Simulation summary

SevenNet-0 (machine-learned potential) predicts that trigonal Ga2Al4P5As [P3m1] has a shear modulus (VRH average) of 31.24 GPa, an E_VRH of 82.67 GPa, an elastic modulus C11 of 124.7 GPa, an elastic modulus C12 of 58.00 GPa, an elastic modulus C13 of 51.58 GPa and an elastic modulus C33 of 130.4 GPa.

MACE-MPA-0 (machine-learned potential) predicts that rhombohedral YCd2SbO6 [R3] (+2.25% [0001]/[11-20] shear strain) has an E_strain of 1.342 meV/atom and a shearing stress of 1.404 GPa.

DFT (PBEsol) gives rhombohedral KFePb2O6 (potassium iron lead oxide) [R3] (remark: not the ground state) a B_0 of 79 GPa.

MS0 gives RhAg4 [I4/m] (+1.2% uniaxial strain along [001]) a V/N of 16.2 Å³ per atom.